HSE06 ΔSCF on r²SCAN geometries gives an O atom (neighbours Ga at 1.88 Å (which has 4 O), Zn at 1.93 Å (4 O), Zn at 2.08 Å (4 O), Zn at 2.11 Å (4 O); 2.5 Å from the defect) at an O vacancy (charge +2; the missing O was bonded to 1 In, 1 Ga and 2 Zn; nearest metals Zn at 2.1 Å, In at 2.2 Å, Zn at 2.3 Å, Ga at 2.6 Å and Ga at 3.6 Å) in InGaZnO4 (amorphous, quench rate = 3 K/ps) (remark: not checked against measurements; a learned potential made the glass; includes a lasting rearrangement of the glass; without the cell's charged background, about 0.2 eV higher per unit of positive charge) an O 1s core-level binding energy shift relative to the O average in the defect-free film of 0.08 eV.